Simulation summary

PBE0-D3(BJ)//ωB97X-D3(BJ) gives the gas-phase dissociative electron attachment e⁻ + CrO2HEt → CrO2Et⁻ (rearranged) + H (remark: not checked against measurements; the double hybrid and the other functionals disagree) a thermochemical threshold energy at 0 K of -0.35 eV.

r2SCAN-D4//ωB97X-D3(BJ) gives the gas-phase dissociative ionization e⁻ + Ni(CO)3(PMe3) → Ni(CO)2(PMe3) + CO⁺ + 2 e⁻ (remark: not checked against measurements) a thermochemical threshold energy at 0 K of 15.43 eV.